At the r²SCAN+rVV10 level, a surface Ir atom (bonded to 9 Ir, and to P of the adsorbate; 0.2 Å above the adsorbate-free surface's top heavy atom) beside intact adsorbed PCl3 on clean Ir(111) surface (surface coverage 0.98 nm⁻²) (remark: at best metastable, as a reacted form is lower) shows a lower end of the Ir–Ir bond-length range of 2.74 Å, a max. Ir-Ir bond distance of 2.82 Å and an iridium–phosphorus bond distance to the adsorbate of 2.16 Å.